DFT results

Formula  Space group  Case  Method  Remark  Result
Ni interstitial in a-GeSe  -  Fermi level in the centre of the gap  PBEsol on r2SCAN geometries  not checked against measurements; a learned potential made the glass  energetically favored charge state 0.00 e
silicon  Fd-3m  Au replacing Si at a full screw dislocation, Burgers vector 1/2⟨110⟩, line along ⟨110⟩, core structure: glide set, reconstructed with a double period, one defect per 15.4 Å of line  HSE06 on r2SCAN geometries  not checked against measurements  stable q (core site, EF − EV = Eg/2) 0.00 e; stable q (bulk site, EF − EV = Eg/2) 0.00 e; Fermi level above the bulk VBM at which the defect at the core changes between charge states +1 and 0 0.38 eV; Fermi level above the bulk VBM at which the defect at the core changes between charge states 0 and -1 0.64 eV; +1/0 charge-state transition energy in the bulk crystal, away from the dislocation, referenced to the bulk valence band edge 0.26 eV; 0/-1 charge-state transition energy in the bulk crystal, away from the dislocation, referenced to the bulk valence band edge 0.67 eV
indium phosphide  F-43m  substitutional As on the P site at the In-core 30° Shockley partial, Burgers vector 1/6⟨112⟩, line along ⟨110⟩, glide plane (111), core structure: glide set, with its core atoms paired along the line, one defect per 16.7 Å of line  HSE06 on r2SCAN geometries  not checked against measurements  ground-state charge of the core-segregated defect, Fermi level 65% of the gap above the valence band edge 0.00 e; lowest-formation-energy charge state in the bulk crystal, EF − EV = 65% of Eg 0.00 e
interstitial Mo atom in amorphous hydrogenated silicon carbonitride, a-SiCN:H, containing 21 at.% H  -  Fermi level in the centre of the gap  PBEsol on r2SCAN geometries  not checked against measurements; the glass is a bond-switching model; no lower charge was tried; the guest binds to a flaw of the glass in some cells  energetically favored charge state 0.00 e
GaN  P63mc  interstitial Be at the threading edge (a-type) dislocation, Burgers vector 1/3⟨11-20⟩, line along [0001], glide plane (1-100), core structure: 5/7 ring, one defect per 10.4 Å of line  HSE06 on r2SCAN geometries  not checked against measurements  ground-state charge of the core-segregated defect, Fermi level 51% of the gap above the valence band edge 0.00 e; lowest-formation-energy charge state in the bulk crystal, EF − EV = 51% of Eg 2 e
interstitial Nb atom in amorphous hydrogenated silicon carbonitride, a-SiCN:H, containing 39 at.% H  -  Fermi level in the centre of the gap  DD-PBE0 on r2SCAN geometries  not checked against measurements; the glass is a bond-switching model; no lower charge was tried  energetically favored charge state 0.00 e
interstitial Ir atom in organosilicate glass (SiCOH) with one methyl per three Si atoms  -  Fermi level in the centre of the gap  r²SCAN  not checked against measurements; the glass is a bond-switching model  energetically favored charge state 0.00 e
Ag interstitial in a-Si3N4  -  Fermi level in the centre of the gap  DD-PBE0 on r2SCAN geometries  not checked against measurements; a learned potential made the glass; the guest binds to a flaw of the glass in some cells  energetically favored charge state 1 e
Y_i in Si-rich a-SiN:H with 13 at.% H  -  Fermi level in the centre of the gap  HSE06 on r2SCAN geometries  not checked against measurements; the glass is a bond-switching model  energetically favored charge state 1 e
SiC  F-43m  Cr on Si's site at the C core of the 90° Shockley partial, Burgers vector 1/6⟨112⟩, line along ⟨110⟩, glide plane (111), core structure: glide set, with the double-period reconstruction, one defect per 12.3 Å of line  HSE06 on r2SCAN geometries  not checked against measurements  stable q (core site, EF − EV = Eg/2) 0.00 e; stable q (bulk site, EF − EV = Eg/2) 0.00 e; Fermi level above the bulk VBM at which the defect at the core changes between charge states 0 and -1 1.75 eV; +1/0 charge-state transition energy in the bulk crystal, away from the dislocation, referenced to the bulk valence band edge 0.12 eV
AlSb  F-43m  Cd on Al's site at the Al core of the 30° Shockley partial, Burgers vector 1/6⟨112⟩, line along ⟨110⟩, glide plane (111), core structure: glide set, with its core atoms paired along the line, one defect per 17.5 Å of line  HSE06 on r2SCAN geometries  not checked against measurements  stable q (core site, EF − EV = Eg/2) -1 e; stable q (bulk site, EF − EV = Eg/2) -1 e
Ni interstitial in a-ZrSiO4  -  Fermi level in the centre of the gap  r²SCAN  not checked against measurements; a learned potential made the glass  energetically favored charge state 2 e